MS2 gives ordered W0.5Mo0.5 (space group Cmmm) a theoretical bandgap energy of 0.00 eV.
MACE-MPA-0 (machine-learned potential) gives CuAl2 (space group I4/mmm) (+2.4% biaxial strain in the (001) plane) an E_strain of 6.986 meV/atom and a mean in-plane stress σ∥ (positive = tensile) of 3.066 GPa.
LDA predicts that cubic Na3SbSe4 (remark: without LO-TO splitting) has a highest optical phonon frequency at Γ of 248 cm^-1.
PET-OMat-S (machine-learned potential) gives AuCuSbBi (space group P3m1) an average volume per atom of 23.1 Å3/atom.